Simulation summary

As measured, SiO2 (amorphous) has an ionisation energy of 9.4 eV. We ran DFT-r2SCAN on cubic SiO2 (111) (Fd-3m, No. 227) and found that its ionization potential is 7.85 eV.